Simulation summary

PBE0-D3(BJ)//ωB97X-D3(BJ) run on gas-phase dissociative ionization e⁻ + Ge(OH)(iPr-amd) → Ge(OH)⁺ + iPr-amd + 2 e⁻, iPr-amd: N,N'-diisopropylacetamidinato (remark: not checked against measurements) finished: thermodynamic threshold (T = 0 K) = 10.60 eV
r²SCAN run on a Si dangling bond (backed by one Ge, one O and one Si) with As in place of the Si near the interface of HfO2/SiO2 on Si0.5Ge0.5(001) strained to Si, 0.6 Å into the Si0.5Ge0.5 from interface 1, the upper (001) face of Si0.5Ge0.5 against SiO2 (remark: one site in one model; one charge is only metastable; the same calculation in HSE06 missed its lab check) finished: trap energy ET − EV for the 0/-1 transition, with respect to the Si0.5Ge0.5 valence band = 0.64 eV, trap energy ET − EV for the 0/-2 transition, with respect to the Si0.5Ge0.5 valence band = 0.56 eV, trap energy ET − EV for the -1/-2 transition, with respect to the Si0.5Ge0.5 valence band = 0.49 eV
r2SCAN on r2SCAN+rVV10 geometries run on amorphous ZrSiO4, reaction Si-O + NH3 → Si-NH2 + H-O of one molecule with one Si-O bond, lowest found in a search over such bonds (remark: barely checked against measurements; a learned potential made the glass; probably about 0.2 eV too low, to judge by coupled cluster on molecules; the search is unsure in glasses with a metal; a higher saddle may lie on the way) finished: TS energy (relative to the isolated molecule and bare glass) = 0.35 eV
r²SCAN run on amorphous InGaZnO_x (In/Ga/Zn molar ratio 3/1/1), 98 O atoms, quenched structure 5, no defects (remark: not checked against measurements; a learned potential made the glass) finished: mean initial-state ΔEB(O 1s) for the 20 sites with 2 In + 1 Ga coordination (zero at the mean of all O sites) = -0.07 eV, mean initial-state ΔEB(O 1s) for the 4 sites with 2 In + 2 Ga coordination (zero at the mean of all O sites) = 0.35 eV, average O 1s binding energy of the 6 atoms bound to 2 In, 1 Ga and 1 Zn relative to that of all O atoms (initial-state approximation) = 0.23 eV, mean initial-state ΔEB(O 1s) for the 5 sites with 2 In + 1 Zn coordination (zero at the mean of all O sites) = -0.09 eV, mean initial-state ΔEB(O 1s) for the 5 sites with 2 In + 2 Zn coordination (zero at the mean of all O sites) = -0.01 eV, mean initial-state ΔEB(O 1s) for the 13 sites with O–In coordination number 3 (zero at the mean of all O sites) = -0.28 eV
r2SCAN on HSE06 geometries run on zinc-blende SiGe, Fe incorporated on the Si sublattice, an ordered alloy, charge 0, spin 2, about C3v symmetry, nucleus: Fe with 4 Ge at 2.42 to 2.47 Å, part of the defect and with the most spin (remark: a mean over unlike nuclei or directions) finished: net unpaired spin inside the atomic Voronoi polyhedron = 3.534 electrons
r2SCAN+rVV10 run on lone bismuth adatom on monolayer MoTe2 finished: nearest Te neighbor distance in the transition-state geometry of the most favorable hop = 3.66 angstrom, adatom z coordinate at the saddle point of the easiest hop, with the clean surface's topmost atom at z = 0 = 3.19 angstrom, Bader charge at the saddle point of the lowest-barrier hop = 0.05 e, abs(ms) of the adatom from Hirshfeld partitioning, saddle point of the lowest-barrier hop = 2.56 μB
r²SCAN run on TaP [I41md], free-standing 0.57 nm thick (001) film, 4 atomic layers, unlike faces with the top one Ta-terminated, with 9 N atoms/nm² adsorbed in an ordered layer on the top face, 300 K, current along the more conductive in-plane <100> axis (remark: not checked against measurements; for the clean film: magnetic here, unlike the bulk, perhaps spuriously; for the clean film: functionals differ widely on its moments) finished: ballistic conductance normalized to the clean-film value in the same crystallographic direction = 2.24
rev-vdW-DF2//r2SCAN+rVV10 run on α-AlF3(01-12) at its fivefold site, reaction Al* + 3 F* + 2 Hacnac(g) → Al vacancy + AlF(acnac)2(g) + 2 HF(g) (acnac = 4-iminopent-2-en-2-olate) at a top Al atom (originally bonded to 5 F), 1.92 nm² cell (remark: r2SCAN+rVV10 missed its lab check on which materials etch) finished: energy change of the overall reaction per etched atom = 4.07 eV
rev-vdW-DF2 run on a-InGaZnO4 with 6.9 surface OH sites per nm², band of the rock of CH3 bonded to C (mixed with the C-C stretch of CH3 bonded to C; the 3rd highest in wavenumber of 4 such; 2 modes per cell) at the reacting site before the step O-AlMe(OiPr)* + H2O → O-Al(OH)(OiPr)* + CH4 (earlier: AlMe2(OiPr) monomer binds at O-H and loses Me as CH4), lateral cell size 1.2 nm² (remark: such values missed their lab check in r2SCAN+rVV10; one small patch, and a learned potential made the glass) finished: intensity-weighted harmonic frequency ΣI_iω_i/ΣI_i = 911 1/cm
r2SCAN on HSE06 geometries run on zinc-blende GaAs [#216], Cr incorporated on the Ga sublattice, charge -1, spin 2, about Cs symmetry, nucleus: Cr with 4 As at 2.48 to 2.51 Å, part of the defect and with the most spin (remark: transition-metal guests' couplings missed their lab check; the orbital term is left out, and may be large; in a test radical the isotropic part was over 25% off the all-electron value) finished: isotropic ⁵³Cr hyperfine coupling constant = 4.11 MHz, axial part (A∥ − A_iso)/2 of the ⁵³Cr hyperfine tensor = -3.17 MHz
HSE run on theta-Al2O3, defect pair of F incorporated on the O sublattice and Mg incorporated on the Al sublattice, charge -1, spin 1/2, on the O site with 3 Al at a mean 1.83 Å and the Al site with 6 O at a mean 1.93 Å, about C1 symmetry, nucleus: O with 2 Al at 1.74 to 1.79 Å and 1 Mg at 1.99 Å, 3.46 Å from the atom with the most spin (remark: this charge is never the stable one) finished: smallest-magnitude principal value of the ¹⁷O hyperfine tensor = -71.1 MHz, oxygen-17 hyperfine interaction tensor eigenvalue with the middle absolute value = -71.5 MHz, largest-magnitude principal value of the ¹⁷O hyperfine tensor = -88.0 MHz, core-polarization contribution to the ¹⁷O isotropic hyperfine coupling constant = 2.97 MHz
DD-r2SCAN run on 4H-SiC, defect pair of vanadium incorporated on the Si sublattice and a Si vacancy defect, Si_h–Si_k site pair, M(q = -2) = 1 μ_B, M(q = -3) = 0 μ_B (remark: the spin is unsure; may be a broken-symmetry spin state; such barriers missed their lab check, and real ones can be far lower) finished: height of the crossing point above the initial-state minimum in the configuration coordinate diagram, electron capture at q = -2 = 0.09 eV, Marcus barrier for electron capture in charge state -2 = 0.09 eV
r²SCAN run on B1 MgO, defect pair of F incorporated on the O sublattice and N incorporated on the O sublattice, charge state 0 (remark: such values missed their lab check, which had only other elements; the frozen core may make Mg's shifts 10 to 20% too large) finished: initial-state Mg 2p core-level binding-energy shift relative to the perfect crystal, averaged over 2 atoms 1.5 Å from the defect center = -0.25 eV, magnesium 2p initial-state chemical shift in binding energy, referenced to the perfect lattice and averaged over the 2 atoms in the lower-valued of 2 distinct sets lying 2.6 Å from the centre of the defect = -0.57 eV, magnesium 2p initial-state chemical shift in binding energy, referenced to the perfect lattice and averaged over the 2 atoms in the higher-valued of 2 distinct sets lying 2.6 Å from the centre of the defect = 0.38 eV, initial-state Mg 2p core-level binding-energy shift relative to the perfect crystal, averaged over 2 atoms 3.3 Å from the defect center = -0.51 eV, initial-state Mg 2p core-level binding-energy shift relative to the perfect crystal, averaged over 2 atoms 3.4 Å from the defect center = 0.38 eV
r2SCAN+rVV10 + SOC run on substitutional Co on the Mo site with an adjacent H adatom in freestanding single-layer 2H-MoS2 (remark: such values missed their lab check) finished: (0/-1) charge transition level above the VBM = 1.30 eV, (0/-1) charge transition level below the CBM = 0.43 eV, defect level ε(0/-1) with respect to the vacuum level = -4.82 eV, (-1/-2) charge transition level above the VBM = 2.23 eV, (-1/-2) charge transition level below the CBM = -0.50 eV, defect level ε(-1/-2) with respect to the vacuum level = -3.89 eV
ωB97M-V/C-PCM//B3LYP-D4 run on Si–Si cleavage through H3PO4-assisted water attack on Si(SiH3)3-SiH3 (a molecular model of silicon) in aqueous solution, 3 additional explicit water molecules, 1 M etchant, associative mechanism (remark: this method missed its lab check; in ωB97M-V/SMD it lies below a neighboring minimum, so is no barrier from that side) finished: G(TS1) − ΣG(isolated reactants) at 25 °C (Si–O bond formation and 2 H transfers) = 162.0 kJ/mol, Gibbs free energy of TS3 (2 H transfers) relative to the separated reactants at 25 °C = 170.2 kJ/mol
ωB97M-V//r2SCAN+rVV10 run on hydroxylated anatase-phase TiO2 (001), terminal OH site density 4.7 per nm², reaction OH* + H2O2 → OOH* + H2O (surface group's replacement), 1.28 nm² slab cell (remark: not checked against measurements; a higher saddle may lie on the way) finished: forward reaction barrier from the adsorbed state = 0.67 eV, transition state energy with respect to the isolated reactants = -0.07 eV, ΔE‡_rev (adsorbed products) = 0.53 eV, effective energy barrier including the desorption step (largest climb from any state to any later state) = 0.76 eV
r2SCAN+rVV10 run on (-111) facet of monoclinic HfO2 hydroxylated to 2.3 terminal and 2.3 bridging OH sites per nm², gain peak (mostly the O-H stretch of hydrogen-bonded OH bonded to two Hf; the 2nd highest in wavenumber of 3 such) in the infrared difference spectrum (after less before, reacting groups only, field normal to the surface, 20 cm-1 line width) of the step O-H* + TaCl5 → O-TaCl4* + HCl, lateral cell size 1.3 nm² (remark: not checked against measurements; the product may have lower forms) finished: infrared intensity per cell of a single line as high as the gain peak = 15 km/mol
r2SCAN+rVV10 run on polar orthorhombic (Pca21) Hf0.5Zr0.5O2 with Er on 6.25% of the cation sites and compensating vacancies on 1.56% of the O sites, (001) film at -2% biaxial strain, one quasi-random Hf15Zr15Er2O63 cell, uniform polarization reversal with oxygen crossing the cation planes, through Pbcm (remark: this method missed its lab check; real films switch at far lower fields) finished: intrinsic coercive field for forward switching, from the steepest slope of the energy path = 18.5 MV/cm, Ec,int from the path's maximum slope, backward direction = 17.5 MV/cm
GGA-PBEsol run on BN [#186], wurtzite-type, stretched along [10-10] with transverse and shear stresses relaxed to zero (remark: not checked against measurements) finished: critical engineering strain εc at peak tensile stress = 12.5 %
PBEsol on rescaled r2SCAN geometries run on PtAl2 [#225], P trapped at a vacancy of Al, P with 4 Pt and 6 Al neighbors, including Al vacancy formation, chemical potentials from gaseous P2 for P and the pure element for Al (remark: not checked against measurements) finished: solution energy E_sol excluding zero-point energy = -0.45 eV, solution energy including r2SCAN zero-point energy = -0.43 eV
harmonic transition-state theory on RPBE//rev-vdW-DF2 run on CH3CH(CH3)OH* → CH3CH(CH3)O* + H* on Mo(110) already carrying 1.8 × 10¹⁴ CH2CHCHCH2/cm², simulation cell of 1.12 nm² in the surface plane (remark: the layer has a lower arrangement that the search missed; may be too fast, as any rise to the separated fragments isn't counted; the reactant is unbound in this method, so this means little) finished: log10 of the forward rate constant in s⁻¹ at 200 °C = 10.8, log10 of the forward rate constant in s⁻¹ at 300 °C = 11.2, log10 of the forward rate constant in s⁻¹ at 400 °C = 11.5
r²SCAN run on interstitial B at the metastable form of the coincidence interface of C54 TiSi2(001) with N-terminated TiN(111), one solute per 1.38 nm² of interface, 7:19 surface-cell match, rotation angle 4.2°, TiN under -3.1% and -3.6% in-plane strain, a shortest, c longest (remark: not checked against measurements; an idealized interface, with no sites tried inside the TiN; the clean interface may be only metastable; the fracture surfaces are metastable; may depend strongly on the coverage; the host has moments that may be an artifact; the conductor would break within itself first) finished: EFS^seg, bulk TiSi2 interstitial site to TiN fracture surface (negative if bound) = -3.36 eV
r²SCAN run on amorphous In-Zn mixed oxide with a molar In-to-Zn ratio of 1:2, O atom (bonded to 1 In and 3 Zn; 3.05 Å from the defect) at two interstitial H from a split H2 (charge 0; as one H on metal and a hydroxyl; the metals nearest to either H are Zn at 1.6 Å, Zn at 2.4 Å, Zn at 2.4 Å, Zn at 2.5 Å and In at 2.6 Å) (remark: such values missed their lab check; a learned potential made the glass) finished: electric quadrupole coupling constant C_Q of the O-17 nucleus = 2.64 MHz, EFG asymmetry parameter η = 0.66
transition-state theory with Eckart tunneling on r2SCAN-D4//ωB97X-D3(BJ) run on gas-phase reaction Ru(dmpd)2 + SiH(NH2)3 → RuH(dmpd) + Si(NH2)3(CH(C(CH2)(CH3))2), second reactant: a molecular model of a hydride on nitride; surface modeled: silicon nitride; dmpd: 2,4-dimethylpentadienyl (remark: not checked against measurements; another of the model's groups binds in the highest saddle, which may lie too low) finished: base-10 logarithm of the limiting high-pressure rate constant k∞ in cm³ molecule⁻¹ s⁻¹ at 100 °C = -40.9, base-10 logarithm of the limiting high-pressure rate constant k∞ in cm³ molecule⁻¹ s⁻¹ at 200 °C = -34.0, base-10 logarithm of the limiting high-pressure rate constant k∞ in cm³ molecule⁻¹ s⁻¹ at 300 °C = -30.7, base-10 logarithm of the limiting high-pressure rate constant k∞ in cm³ molecule⁻¹ s⁻¹ at 400 °C = -28.4